Simulation summary

crystal, case, functional, remark, polarization reversal barrier [meV per formula unit]
wurtzite GaN with In on 16.7% of the cation sites, "(0001) film at 0% biaxial strain, one quasi-random Ga40In8N48 cell, lowest unconstrained path found for polarization reversal in 48 formula units", r²SCAN+rVV10, not checked against measurements, 119.7